Computed values

Task: estimate the r2SCAN result for a trigonal Sc3Sb2S(11-20) slab [No. 164] (thickness t = 5.9 Å).
Answer: mean distance to the nearest neighbour 2.717 Å, distance between the film's outermost nuclei 4.542 Å and shortest distance between two atoms 2.500 Å

Task: estimate the vdW-DF-cx+SOC result for a tetragonal FeCo8(100) slab [No. 139] (thickness t = 3.7 Å).
Answer: magnetic moment 1.82 μB/atom

Q: What does r2SCAN give for a N(O) center (site 3 of 4) in monoclinic YScTi2O7 [No. 5] (7.14% N-doped)?
A: The net spin moment of the cell is 1 μB and the largest spin moment on one atom is 0.563 μB.

Task: estimate the r2SCAN+rVV10 result for a neutral Ni(Au) center in rhombohedral Au2Ni3Sn2 [No. 166] (28-site supercell, all Δμ = 0 relative to the elemental phases).
Answer: formation energy 0.42 eV